* Cu2C3S3 [P-1, #2], Bi on the Cu site (Bi(Cu)) (site 1 of 3), x_Bi = 12.5%: PBEsol density of states N(E) averaged over approximately E_F ± 0.4 eV 0.162 states/eV per atom
* HfMn4Ga [F-43m, #216], Ge on the Ga site (Ge(Ga)), 1 out of 4: PBEsol (remark: doubtful) density of states N(E) averaged over approximately E_F ± 0.4 eV 1.207 states/eV per atom, spin polarisation of the electronic states near the Fermi level 14.20 %, net μ_spin per cell 4.545 μ_B, maximum spin magnetic moment on a single atom 0.771 μ_B
* Zr2InN [P63/mmc]: PET-OMat-S (machine-learned potential) volume 18 Å³/atom
* Pt2Al3 [P-3m1, #164], Ga on the Pt site (Ga(Pt)), 1 out of 18: HSE06 (remark: doubtful) substitution energy 2.7 eV